DFT results

1. NiPdPt6Ge4 (space group No. 6): DFT-HSE06 calculated band-gap energy 0.00 eV